With scalar-relativistic r2SCAN, we obtain for an isolated neutral F–Mo atom pair (lowest electronic state found) an E(next) − E(lowest) for the electron configurations found at R = 1.3 Å of 0.15 eV, an E(next) − E(lowest) for the electron configurations found at R = 1.4 Å of 0.39 eV and an E(next) − E(lowest) for the electron configurations found at R = 1.5 Å of 0.82 eV.

Calculations on a neutral Sc atom on Al's site in clean (10-10) face of AlN (1.23 nm² cell) with ωB97M-V//r2SCAN+rVV10 (remark: r2SCAN+rVV10 missed its lab check) yield a ΔE_seg(L6→L1, the top layer), negative for favourable segregation of -1.09 eV, a ΔE_seg from layer 6 to layer 2, negative when the atom prefers layer 2 of -0.14 eV, a total-energy difference E_3rd layer − E_6th layer of -0.16 eV and an energy change on moving the atom from the sixth to the fourth layer of -0.01 eV.

With PBE0-D3(BJ)//ωB97X-D3(BJ), we obtain for electron-attachment-induced NH3 loss from gas-phase InH3(NH3) giving InH3⁻ (remark: not checked against measurements) a thermochemical threshold at 0 K of 0.14 eV.

With rev-vdW-DF2, we obtain for 2-atom Ru cluster supported on α-cristobalite SiO2(101) with a single-silanol density of 4.9 nm⁻² (lowest form found, unreacted with the surface) (remark: the same calculation in r2SCAN+rVV10 missed its lab check; may include a change of the surface itself; rests on an intact structure that is metastable against reacting with the surface) a binding energy per atom relative to isolated adatoms (positive = bound) of 1.58 eV and a binding energy of one atom to the rest of the adsorbed cluster, relative to an isolated adatom (positive if bound) of 3.16 eV.

With optB88-vdW//rev-vdW-DF2, we obtain for the dissociation of adsorbed CH3OH into adsorbed CH2OH and H on CO-precovered Rh(111) (6.0 CO per nm²) (1.01 nm² cell) (remark: the same calculation in rev-vdW-DF2 missed its lab check on clean surfaces' barriers; any barrier to entering the layer is left out) an ETS relative to the gas-phase reactant of -0.32 eV.

With transition-state theory on rev-vdW-DF2//r2SCAN+rVV10, we obtain for the reaction O-H* + WF6 → O-WF5* + HF on amorphous Al2O3 with 7.2×10¹⁴ OH/cm² (1.11 nm² cell, gas at 10 Pa) (remark: this method missed its lab check on sticking probabilities; a higher saddle may lie on the way; includes a surface proton's move; one patch of a glass that a learned potential made; other bonds change too; the slab has a lower form) an activation energy of the reaction from the adsorbed state, from the local Arrhenius slope at 250 °C of 0.91 eV and a lg(k/s⁻¹) for the reaction starting from the adsorbed state, 250 °C of 5.2.

Calculations on titanium replacing tantalum in TaN (tantalum mononitride) (space group #187) (rich limits set by the pure elements or spontaneous vacancies, ignoring other compounds) with optB86b-vdW on r2SCAN geometries (remark: not checked against measurements) yield a dissolution energy of Ti from bulk Ti (Ta-rich) of -0.76 eV and a dissolution energy of Ti from bulk Ti (N-rich) of -3.43 eV.

With HSE06, we obtain for B2 TiRu (space group Pm-3m) (r2SCAN structure) a specific Sharvin conductance, (001) plane of 0.346 ×10¹⁵ S/m², a specific Sharvin conductance, (110) plane of 0.341 ×10¹⁵ S/m² and a specific Sharvin conductance, (111) plane of 0.344 ×10¹⁵ S/m².

With HSE06 ΔSCF on r2SCAN+rVV10 geometries, we obtain for a C atom (bonded to H, 2 C and Ir; C-C 1.43 Å, C-Ir 2.24 Å; one of 2 alike) of gaseous (1,5-cyclooctadiene)(ethylcyclopentadienyl)iridium (Ir(EtCp)(cod)) (isolated molecule) (remark: its lab check passed, but lacked some of these elements) a C 1s ionization potential (IP, relative to vacuum, aligned to one experimental line) of 290.02 eV and a C 1s BE shift from C with 4 bonded H neighbors in CH4 vapor of -0.82 eV.

Calculations on an O atom (bonded to 2 In and 1 Zn at 1.99 to 2.05 Å) in amorphous In-Zn oxide (In:Zn = 2:1) (defect-free, quenched sample 1) with HSE06 on r2SCAN geometries (remark: such values missed their lab check; a learned potential made the glass) yield a C_Q (e²qQ/h) of ¹⁷O of 4.94 MHz.

Calculations on a surface Al atom (bonded to 8 Al, and to 2 O of the adsorbate; 0.2 Å above the adsorbate-free surface's top heavy atom) beside reacted O2 (split into 2 × O (on Al)) on bare (111)-oriented aluminum surface (coverage 0.91 per nm²) with PBEsol ΔSCF on r2SCAN+rVV10 geometries (remark: its lab check passed, but had no case like this; other products may be lower) yield an Al 2p3/2 binding energy (referenced to the Fermi level, calibrated to one measured line) of 73.55 eV and an Al 2p3/2 core-level shift with respect to the substrate line of 0.91 eV.

Calculations on zinc blende GaN with Sr on 8.33% of the cation sites and Zr on 8.33% of the cation sites (stress-free, one quasi-random Ga40Sr4Zr4N48 cell) with r2SCAN+rVV10 yield an effective coordination number of gallium of 4.0, a mean bond length of gallium atoms of 1.958 angstrom, an effective coordination number of zirconium of 4.0, a mean bond length of zirconium atoms of 2.074 angstrom, an effective coordination number of strontium of 3.9 and a mean bond length of strontium atoms of 2.402 angstrom.

With r2SCAN+rVV10, we obtain for H2 adsorbed on a full inhibitor layer of bis(dimethylamino)dimethylsilane (bound by SiMe2(NMe2)2 → SiC6H17N2* + ½ H2; 0.7 per nm²) on bare Co(0001) (1.47 nm² cell) (remark: includes a rearrangement of the surface) a shift in the slab cell's dipole moment caused by adsorption (positive end towards vacuum counted as positive) of -0.13 e Å, an adsorption-induced work function change of 0.16 eV, a zero-point correction to the adsorption energy, ΔE_ZPE of 0.10 eV and a harmonic-limit adsorption entropy at 250 °C, 1 bar of -114 J/(mol K).

Calculations on Si–C bond cleavage in the SiC or SiCO cluster model Si(OH)3-C(SiH3)3 by F⁻ in aqueous solution (3 further explicit waters, etchant at 1 mol/L, associative path) with LC-ωPBE-D3(BJ)/SMD//B3LYP-D4 (remark: this method missed its lab check) yield a ΔG‡(25 °C, largest rise from reactants or any earlier minimum) of 97.7 kJ mol⁻¹ and a log₁₀(k_TST/s⁻¹) per bond (25 °C, [etchant] = 1 M) of -4.3.

Calculations on Al(C2H5)F* → AlF* + C2H5* on Al/Ni-terminated NiAl(110) with optB88-vdW//rev-vdW-DF2 (remark: the same calculation in rev-vdW-DF2 missed its lab check; the saddle has no imaginary mode on a rigid slab) yield an activation energy from the adsorbed reactant of 0.91 eV.

Calculations on the dissociation of adsorbed Ti(CH3)F3 into adsorbed TiF3 and CH3 on the Al-terminated Al3Ti(110) surface with harmonic transition-state theory on optB88-vdW//rev-vdW-DF2 (remark: the same calculation in rev-vdW-DF2 missed its lab check on barriers) yield a decadic logarithm of the forward rate coefficient in s⁻¹ at 200 °C of 3.8, a decadic logarithm of the forward rate coefficient in s⁻¹ at 300 °C of 5.5, a decadic logarithm of the forward rate coefficient in s⁻¹ at 400 °C of 6.7 and a log10(k_rev/s⁻¹) at 300 °C, per site at unit coverages of 9.3.

Calculations on the Si-terminated IrSi(011) surface with adsorbed N atoms (lattice axes b < a < c) (1.57 nm² cell) with r2SCAN+rVV10//rev-vdW-DF2 (remark: not checked against measurements) yield a mean formation energy per adsorbate at 0.6 per nm², against N2(g) of 0.74 eV.

With PBEsol + Kubo-Greenwood, we obtain for randomly placed interstitial O atoms in Cu (space group Fm-3m) (5.8 per 100 lattice sites, atoms at rest, averaged over directions) (remark: not checked against measurements) an electrical resistivity in the T → 0 limit of 38.7 uOhm cm and a concentration-normalised residual resistivity of the defects of 6.7 μΩ cm per % of sites.

Calculations on interstitial H next to interstitial O in 4H-SiC (space group P63mc) (4H polytype, charge 0, spin 1/2, about C1 symmetry, nucleus: Si with 4 C at 1.87 to 1.90 Å, 2.75 Å from the atom with the most spin) with r2SCAN on HSE06 geometries (remark: this charge is never the stable one; the isotropic part lacks core polarization) yield an isotropic part of the ²⁹Si hyperfine tensor of 3.17 MHz and an axial spin-dipolar term b of the ²⁹Si A-tensor (A∥ = a_iso + 2b) of -2.29 MHz.

Calculations on an isolated pair of neutral F and Kr atoms (lowest electronic state found, classical scattering by the repulsive part of the potential, by centre-of-mass energy) with scalar-relativistic PBE0 (remark: not checked against measurements) yield a momentum-transfer cross section at 100 eV of 2.71 Å², a momentum-transfer cross section at 300 eV of 1.64 Å², a momentum-transfer cross section at 1000 eV of 0.794 Å² and a momentum-transfer cross section at 3000 eV of 0.355 Å².

With r²SCAN, we obtain for a vacant O site near the interface of (001)-oriented monoclinic HfO2 on amorphous SiO2 (1.5 Å into the monoclinic HfO2 from interface 1, at a site bonded to 3 Hf) (remark: one site in one model; the same calculation in HSE06 missed its lab check) an effective correlation energy U (negative for negative-U behavior), charge state +1 of 0.67 eV, an effective correlation energy U (negative for negative-U behavior), charge state 0 of 1.35 eV and an effective correlation energy U (negative for negative-U behavior), charge state -1 of 0.42 eV.

Calculations on adsorbed Ta(CH3) on Si-terminated TaSi2(10-12) with optB88-vdW//rev-vdW-DF2 (remark: the same calculation in rev-vdW-DF2 missed its lab check) yield a formation energy (reference species: Ta(s), CH4(g), H2(g)) of 0.51 eV.

With RPBE//rev-vdW-DF2, we obtain for CH3NCH on Al/Rh-terminated RhAl(110) (remark: the same calculation in rev-vdW-DF2 missed its lab check) a formation energy E_f with respect to gaseous CH4, NH3 and H2 of 3.02 eV.

Calculations on an isolated pair of neutral O and Ni atoms (lowest electronic state found) with scalar-relativistic r2SCAN yield an E_HOMO at R = 0.125 Å of -7.99 eV, an E_HOMO at R = 0.15 Å of -7.27 eV, an E_HOMO at R = 0.2 Å of -6.67 eV, an E_HOMO at R = 0.25 Å of -6.78 eV, an E_HOMO at R = 0.3 Å of -7.02 eV and an E_HOMO at R = 0.35 Å of -7.21 eV.

With ωB97M-V//ωB97X-D3(BJ), we obtain for the gas-phase dissociative ionization e⁻ + TiF4(SMe2) → TiF3(SMe2) + F⁺ + 2 e⁻ (remark: not checked against measurements) a thermochemical threshold at 0 K of 22.70 eV.

Calculations on the gas-phase negative-ion formation process SiN + e⁻ → N + Si⁻ (parent molecule: silicon mononitride) with CCSD(T)//ωB97X-D3(BJ) (remark: not checked against measurements) yield a thermochemical threshold at 0 K of 2.91 eV.

Calculations on the reaction PhMe* + O* → cyclo[C(CH2)CHCHCHCHCH]* + OH* on Mo(110) with harmonic transition-state theory on optB88-vdW//rev-vdW-DF2 (remark: the same calculation in rev-vdW-DF2 missed its lab check on barriers) yield a 200 °C forward rate constant per site at unit coverages, log10(k/s⁻¹) of 0.3, a 300 °C forward rate constant per site at unit coverages, log10(k/s⁻¹) of 2.4, a 400 °C forward rate constant per site at unit coverages, log10(k/s⁻¹) of 3.9 and a log10(k_rev/s⁻¹) at 300 °C, per site at unit coverages of 6.4.

Calculations on bond scission in MoH2* yielding MoH* + H* on hexagonal MoSi2(10-11) terminated by Si atoms with harmonic transition-state theory on RPBE//rev-vdW-DF2 (remark: the surface itself rearranges; an adsorbed atom has sunk below the surface; the barrier may be far too high, as the path may not begin at the reactant's lowest pose) yield a decadic logarithm of the forward rate coefficient in s⁻¹ at 200 °C of 10.7, a decadic logarithm of the forward rate coefficient in s⁻¹ at 300 °C of 11.2 and a decadic logarithm of the forward rate coefficient in s⁻¹ at 400 °C of 11.5.

Calculations on interstitial F in amorphous In-Ga-Zn oxide (In:Ga:Zn = 5:1:6) (mean over sites, Fermi level at the conduction band minimum, against ½F2) with HSE06 (relaxed in HSE06) (remark: a learned potential made the glass; not checked against measurements) yield a formation energy of the defect in the -1 charge state of -2.97 eV.

With ωB97M-V//ωB97X-D3(BJ), we obtain for the gas-phase dissociative ionization e⁻ + Hf(OEt)2 → Hf(OEt)⁺ + OEt + 2 e⁻ (remark: not checked against measurements; a structure keeps a stray imaginary mode) a thermochemical threshold at 0 K of 11.12 eV.

With HSE06 on r2SCAN+rVV10 geometries, we obtain for a free-standing (001) film of 6 cation layers cut from tetragonal (P42/nmc) ZrO2 (indexed on a 3.6 × 3.6 × 5.2 Å cell, with 2 H2O taken up on each face per 26 Å² cell) (remark: not checked against measurements; the film left that phase as it relaxed, and what it became depends on the search; sensitive to the arrangement of H; the k-mesh can miss a band edge) an IP (average of both sides) of 7.36 eV, an electron affinity χ (two-surface average) of 1.81 eV and a theoretical VBM–CBM gap (counting any surface states) of 5.54 eV.

With LAK with a full core hole on r2SCAN geometries, we obtain for an O atom (neighbours Zn at 1.95 Å (which has 4 O), In at 2.08 Å (5 O), Ga at 2.15 Å (5 O), Zn at 2.18 Å (5 O)) in amorphous In-Ga-Zn oxide (In:Ga:Zn = 2:1:2) (defect-free, quenched sample 2, 1 eV broadening, energy scale calibrated to ZnO's measured peak) (remark: not checked against measurements; a learned potential made the glass) a maximum cross-section σ_max of the 1st of 4 O K-edge absorption peaks of 0.78 Mb, an oxygen K-edge photoabsorption cross section at peak 2 of 4 of 0.79 Mb, a photoabsorption cross-section σ at the 3rd of 4 O K-edge peaks of 0.73 Mb and an O K-edge absorption cross section at the 4th of 4 peaks of 0.38 Mb.